Simulation summary

[r2SCAN] MoP (P-6m2), osmium diffusion via vacancies, substitutional on the P site, paired with V_P: Bader charge of Os (at the transition state) = -0.39 e, magnetic moment of Os (at the transition state) = 0 μB, relaxation volume (at the transition state) = 3.7 Å³, shortest Os-P distance (at the transition state) = 2.22 Å, shortest Os-Mo distance (at the transition state) = 2.45 Å
[r2SCAN+rVV10//rev-vdW-DF2] Hf(NH2)(HF)F* → Hf(NH2)F* + HF* on Hf/N-terminated HfN(100) (remark: the same calculation in rev-vdW-DF2 missed its lab check; freeing the products takes more than this barrier; a reactant or product has no intact minimum): activation barrier from the adsorbed reactant = 0.33 eV
[r2SCAN ΔSCF on r2SCAN+rVV10 geometries] hydroxylated (111)-oriented slab of bixbyite In2O3 with 3.4 bridged OH groups per nm², surface In atom (bonded to 5 O, and to F of the adsorbate; 1.4 Å below the adsorbate-free surface's top heavy atom; one of 2 alike) beside reacted MoF6 (split into F5MoO (with O from the slab, on In) and F (on In)), surface coverage 0.56 nm⁻² (remark: its lab check passed, but had no case like this; other products may be lower): core-level In 3d5/2 binding-energy shift (relative to the substrate's own line) = 0.54 eV, initial-state part of the In 3d5/2 shift (relative to the substrate's own line) = 0.37 eV, final-state (screening) part of the In 3d5/2 shift (relative to the substrate's own line) = 0.17 eV
[r2SCAN] ZnTe (F-43m), stretched along [111], otherwise unconstrained: volume change (at 1% tensile strain) = 0.5 %, volume change (at 2.5% tensile strain) = 1.4 %, volume change (at 5% tensile strain) = 3.0 %, volume change (at 7.5% tensile strain) = 4.6 %, volume change (at 10% tensile strain) = 6.4 %, volume change (at 12.5% tensile strain) = 8.5 %